Computed values

We ran SevenNet-0 (machine-learned potential) on In₂AgKSe₂ (P-3m1, trigonal) and found that its shear modulus (Hill average) is 9.61 GPa, its Young's modulus (Hill average) is 26.45 GPa, its elastic constant C11 is 44.55 GPa, its elastic constant C12 is 27.58 GPa, its elastic constant C13 is 31.68 GPa and its elastic constant C33 is 54.10 GPa.
We ran SevenNet-l3i5 (machine-learned potential) on a neutral Cl vacancy (next to 1 Ti) in Cs4TiGeCl12 (R-3m) (36-atom cell, from the pure elements) and found that its formation energy is 1.51 eV.